{"compound": "Sr2YMnS5", "space_group": "Cmc21", "method": "DFT-r2SCAN", "remark": "may be too low, without LO-TO splitting", "phonon cut-off frequency ν_max [1/cm]": 377}
{"compound": "BaMg2(PO4)2", "space_group": "R-3", "method": "DFT-r2SCAN", "phonon cut-off frequency ν_max [1/cm]": 1173, "average phonon frequency [1/cm]": 477, "Debye temperature ΘD based on the mean phonon frequency ⟨ω⟩ [K]": 915, "largest gap in the vibrational density of states (VDOS) [1/cm]": 295, "energy of zero-point lattice vibrations [meV per atom]": 88.7, "heat capacity per unit mass at constant volume and 298 K [kJ/(kg K)]": 0.571}
{"compound": "triclinic strontium disulfate (SrS2O7)", "space_group": "P-1, #2", "method": "DFT-r2SCAN", "phonon cut-off frequency ν_max [1/cm]": 1348, "highest Γ-point LO phonon wavenumber [1/cm]": 1348, "average phonon frequency [1/cm]": 500, "Debye temperature ΘD based on the mean phonon frequency ⟨ω⟩ [K]": 960, "largest gap in the vibrational density of states (VDOS) [1/cm]": 249, "energy of zero-point lattice vibrations [meV per atom]": 93.0}
{"compound": "AsS2", "space_group": "C2", "method": "r2SCAN+rVV10", "phonon cut-off frequency ν_max [1/cm]": 494, "average phonon frequency [1/cm]": 212, "Debye temperature ΘD based on the mean phonon frequency ⟨ω⟩ [K]": 407, "largest gap in the vibrational density of states (VDOS) [1/cm]": 90, "energy of zero-point lattice vibrations [meV per atom]": 39.4, "heat capacity per unit mass at constant volume and 298 K [kJ/(kg K)]": 0.482}
{"compound": "orthorhombic calcium thiogallate (CaGa2S4)", "space_group": "Fddd, #70", "method": "DFT-r2SCAN", "phonon cut-off frequency ν_max [1/cm]": 412, "average phonon frequency [1/cm]": 217, "Debye temperature ΘD based on the mean phonon frequency ⟨ω⟩ [K]": 416, "largest gap in the vibrational density of states (VDOS) [1/cm]": 34, "energy of zero-point lattice vibrations [meV per atom]": 40.3, "heat capacity per unit mass at constant volume and 298 K [kJ/(kg K)]": 0.510}
{"compound": "monoclinic Y3Ag4MnS8", "space_group": "C2/m, #12", "method": "DFT-r2SCAN", "remark": "has imaginary modes; may be too low, without LO-TO splitting", "phonon cut-off frequency ν_max [1/cm]": 312}
{"compound": "tetragonal Ag2CuTaTe4", "space_group": "P-42m, #111", "method": "r2SCAN+rVV10", "phonon cut-off frequency ν_max [1/cm]": 212, "highest Γ-point LO phonon wavenumber [1/cm]": 212, "average phonon frequency [1/cm]": 119, "Debye temperature ΘD based on the mean phonon frequency ⟨ω⟩ [K]": 229, "largest gap in the vibrational density of states (VDOS) [1/cm]": 21, "energy of zero-point lattice vibrations [meV per atom]": 22.2}
{"compound": "cubic La3Sc5O12", "space_group": "Ia-3d, #230", "method": "DFT-r2SCAN", "phonon cut-off frequency ν_max [1/cm]": 715, "average phonon frequency [1/cm]": 327, "Debye temperature ΘD based on the mean phonon frequency ⟨ω⟩ [K]": 627, "largest gap in the vibrational density of states (VDOS) [1/cm]": 46, "energy of zero-point lattice vibrations [meV per atom]": 60.8, "heat capacity per unit mass at constant volume and 298 K [kJ/(kg K)]": 0.477}
{"compound": "hexagonal Ca6Sn2Ge", "space_group": "P-62m, #189", "method": "DFT-r2SCAN", "remark": "may be too low, without LO-TO splitting", "phonon cut-off frequency ν_max [1/cm]": 234}
{"compound": "orthorhombic hexavanadium tridecaoxide (V6O13)", "space_group": "Fmmm, #69", "method": "r2SCAN+U", "remark": "has imaginary modes; may be too low, without LO-TO splitting", "phonon cut-off frequency ν_max [1/cm]": 905}
{"compound": "orthorhombic Ag2PbGeS4", "space_group": "Ama2, #40", "method": "DFT-r2SCAN", "phonon cut-off frequency ν_max [1/cm]": 401, "highest Γ-point LO phonon wavenumber [1/cm]": 401, "average phonon frequency [1/cm]": 165, "Debye temperature ΘD based on the mean phonon frequency ⟨ω⟩ [K]": 316, "largest gap in the vibrational density of states (VDOS) [1/cm]": 80, "energy of zero-point lattice vibrations [meV per atom]": 30.6}
{"compound": "W3MoTe2Se6", "space_group": "P-6m2", "method": "r2SCAN+rVV10", "phonon cut-off frequency ν_max [1/cm]": 350, "highest Γ-point LO phonon wavenumber [1/cm]": 350, "average phonon frequency [1/cm]": 181, "Debye temperature ΘD based on the mean phonon frequency ⟨ω⟩ [K]": 346, "largest gap in the vibrational density of states (VDOS) [1/cm]": 0, "energy of zero-point lattice vibrations [meV per atom]": 33.6}